## W2VReS8 (Imm2), neutral Re on the S site (site 4 of 4), 24-atom cell, from the pure elements
PET-OMat-S (machine-learned potential) results
remark: doubtful: it includes the strain energy of another functional's geometry
E_form: 5.59 eV

## As₂FeO₆Sr₂ (C2/m, no. 12), neutral O monovacancy (VO) (3-fold site), 33-atom cell, from the pure elements
PBEsol results
E_form: 3.39 eV

## Fr2PtTe2 (Immm), neutral Fr vacancy, 35-atom cell, from the pure elements
LDA results
remark: doubtful: it includes the strain energy of another functional's geometry
E_form: 2.03 eV

## Hf2Zr2Al3 (Cmmm), neutral Zr vacancy, 28-atom cell, from the pure elements
PBEsol results
E_form: 3.93 eV